r2SCAN+rVV10 predicts that Li2TlSbBr6 [R-3] has a formation energy per atom of -1.13 eV per atom. r²SCAN gives MnVB$_{4}$ [P6/mmm] a Re(ε) at 633 nm of -0.42 and an absorptive part ε$_{2}$ of the complex permittivity for 633 nm light of 19. r²SCAN predicts that Ni$_{5}$Co [P4/mmm] has a plasma frequency of 6.95 eV, an RMS Fermi velocity of 4.32 ×10⁵ m/s, a bulk resistivity × electron mean free path of 5.83 ×10⁻¹⁶ Ω m², a ħω_p,min of 6.59 eV, a maximum plasma frequency of 7.12 eV and a product of resistivity and electron mean free path along the most favourable axis of 5.06 ×10⁻¹⁶ Ω m². r²SCAN predicts that ZnNaRb$_{2}$F$_{6}$ [Fm$\bar{3}$m] has a Re(ε) at 633 nm of 2.3 and an absorptive part ε$_{2}$ of the complex permittivity for 633 nm light of 0.03. r²SCAN gives AlRhCe [Pnma] a C$_{11}$ of 116 GPa, a C$_{12}$ of 84.7 GPa, a C$_{13}$ of 63.2 GPa, a C$_{22}$ of 147 GPa, a C$_{23}$ of 81.5 GPa and a C$_{33}$ of 139 GPa. HSE predicts that AlOCl [Pmmn] has a calculated VBM–CBM gap of 7.42 eV. r2SCAN+U gives V$_{2}$LaCaO$_{6}$ [Pm] a net spin moment of 0.00 Bohr magnetons per atom. r²SCAN predicts that CuBaO$_{2}$ [P4/mmm] has a bulk modulus B of 112 GPa. Measurements on CuBaO2 (Im-3m) find a bulk modulus of 114 GPa. r2SCAN+U predicts that Cs2UCl4F2 [P-1] has a formation energy relative to the convex hull of 10 meV/atom and a crystallographic density D$_{x}$ of 4.14 g/cm3. r²SCAN predicts that NiFe$_{2}$Cr [Cmm2] has an average volume per atom of 11.3 Å³/atom. r²SCAN gives PbPd$_{2}$Ho$_{2}$ [P4/mbm] a shear elastic modulus of 32.6 GPa, a tensile modulus of 87.5 GPa, a Poisson's ratio of 0.34, a crystallographic density D$_{x}$ of 11.4 g/cm3, a bulk modulus (K) of 93.4 GPa and a universal elastic anisotropy index of 0.06. r2SCAN+rVV10 predicts that C17H11NO [P-1] has a C$_{11}$ of 15.3 GPa, a C$_{12}$ of 10.9 GPa, a C$_{13}$ of 8.2 GPa, a C$_{22}$ of 24.3 GPa, a C$_{23}$ of 10.3 GPa and a C$_{33}$ of 27.6 GPa.